First-principles data

rev-vdW-DF2 predicts that MoO$_2$Br$_2$* → MoOBr$_2$* + O* on Mo(110) precovered with 7.1 CH$_3$/nm² (1.12 nm² cell) (remark: this method missed its lab check on clean surfaces' barriers) has an activation barrier from the adsorbed reactant of 0.92 eV, an energy of the transition state relative to the gas-phase reactant of -2.16 eV and an energy of the transition state less that on the clean surface, both relative to the gas of 2.92 eV.